Task: estimate the CCSD(T)//ωB97X-D3(BJ) result for gaseous B(allyl)Cl2 (name: (allyl)dichloroborane) (remark: not checked against measurements).
Answer: vertical ionization energy 10.01 eV, adiabatic ionization energy 9.49 eV, adiabatic electron affinity 0.33 eV and anion vertical detachment energy 2.67 eV

Q: What does PBE0-D3(BJ)//ωB97X-D3(BJ) give for gaseous Al(CF3) (name: (trifluoromethyl)aluminium) (remark: not checked against measurements)?
A: The vertical electron affinity is 0.70 eV, the adiabatic electron affinity is 0.77 eV and the anion vertical detachment energy is 0.83 eV.

Task: estimate the r2SCAN+rVV10 result for the etch step (*Ge)Ge(OH)3 + H2O(g) + H2O(g) → *GeH + Ge(OH)4(g) + H2O(g) (H2O breaking the last Ge-Ge back bond, with a second H2O as the proton's relay; once the site has reacted with 2 H2O) on Si0.5Ge0.5(100)-(2×1), with one H on each dimer atom (A = 1.22 nm² per surface cell) (remark: one random arrangement of the alloy).
Answer: length of the new Ge-H bond in the product 1.53 Å

Task: estimate the r2SCAN + transition-state theory with r2SCAN vibrations result for AuAl (space group P21/m) (at stoichiometry, unit cell with monoclinic angle β = 92°) (remark: this method missed its lab check on diffusion in compounds; a lower path may exist).
Answer: Arrhenius activation energy at 300 °C of the net-transport (not tracer) diffusivity of Au (along b) 1.66 eV, log10 of the net-transport (not tracer) diffusivity of Au in cm²/s at 100 °C (along b) -24.2, log10 of the net-transport (not tracer) diffusivity of Au in cm²/s at 300 °C (along b) -16.4, log10 of the net-transport (not tracer) diffusivity of Au in cm²/s at 400 °C (along b) -14.2, prefactor of the net-transport (not tracer) diffusivity of Au (along b) 0.02 cm²/s and activation volume of the net-transport (not tracer) diffusivity of Au (along b) 0.86 atomic volumes

Q: What does r2SCAN+rVV10 give for the reaction AlMe3 → C3H8Al* + H* (by C-H scission; AlMe3 = trimethylaluminium) on bare ruthenium(0001) (slab cell with a surface area of 1.01 nm²) (remark: not checked against measurements; other bonds change too)?
A: The reaction energy (from the separated reactants to the adsorbed products) is -3.08 eV.

Task: estimate the HSE06 result for Ti adatom on a freestanding 2H-WS2 monolayer (remark: the same atoms are lower as another defect; such values missed their lab check).
Answer: transition level above valence band (+1/0) 1.71 eV, transition level below conduction band (+1/0) 0.66 eV, transition level relative to the vacuum level (+1/0) -4.41 eV, transition level above valence band (0/-1) 2.69 eV, transition level below conduction band (0/-1) -0.33 eV and transition level relative to the vacuum level (0/-1) -3.43 eV

Q: What does ωB97M-V//r2SCAN+rVV10 with a CCSD(T) cluster correction give for the reaction SiCl4 → SiCl3* + Cl* (opening one of the surface's Si-O bonds) on dried amorphous SiO2, with strained, exposed Si and 1.4 free OH per nm² (1.45 nm² cell) (remark: not checked against measurements; one patch of a glass that a learned potential made; the slab has a lower form)?
A: The reaction energy (from the separated reactants to the adsorbed products) is -1.41 eV.

Q: What does r²SCAN give for the Cl_O defect in amorphous InGaZnO4 with a low mass density of 5.53 g cm⁻³ (O site, original bond lengths 1.85 Å (Ga), 1.93 Å (Zn), 2.14 Å (In)) (remark: a learned potential made the glass; not checked against measurements; one site in one model; the ion has left its site, so it's more like an interstitial near a neutral vacancy; includes a lasting rearrangement of the glass)?
A: The transition level below conduction band (+1/-1) is -0.50 eV.

Q: What does HSE06 give for P_Te defect in a free-standing 2H-WTe2 monolayer (remark: such sites, shapes and spins missed their lab check)?
A: The net spin moment (charge -1) is 0.0 μB, the distance from the P atom to its nearest neighbour, W (charge -1) is 2.44 Å and the Bader charge of the P atom (charge -1) is -0.71 e.

Task: estimate the r2SCAN+rVV10 result for a Pca2_1 HfO2 (001) slab in vacuum (8 cation layers) (polar axis [001], positive face: F⁻ added, negative face: O → F, 1 each per 26 Å²) (remark: not checked against measurements).
Answer: polar displacement in the film's middle as a share of the bulk's (along the bulk's direction) 109 %, polar displacement of the cations relative to the anions in the film's middle (in-plane magnitude) 0.004 Å and polar displacement of the cations relative to the anions in the film's middle (toward the positive face) 0.314 Å

Task: estimate the a collision-limit estimate on PBE0-D3(BJ) result for the gas-phase reaction SiCp(OMe)3 → Si(OMe)3 + Cp (remark: not checked against measurements).
Answer: log10 of an upper bound on the high-pressure rate constant in s⁻¹ (200 °C) -15.2, log10 of an upper bound on the high-pressure rate constant in s⁻¹ (300 °C) -9.1 and log10 of an upper bound on the high-pressure rate constant in s⁻¹ (400 °C) -4.8

Q: What does harmonic transition-state theory on RPBE//rev-vdW-DF2 give for *CH3CCH → *CH3CC + *H on Mo3Si(110) (Si-terminated)?
A: The log10 of the forward rate constant in s⁻¹ (200 °C) is 2.5, the log10 of the forward rate constant in s⁻¹ (300 °C) is 4.4, the log10 of the forward rate constant in s⁻¹ (400 °C) is 5.7, the log10 of the backward rate constant in s⁻¹ (300 °C, per site at unit coverages) is 9.9 and the log10 of the reaction probability per collision from the gas (300 °C) is -1.5.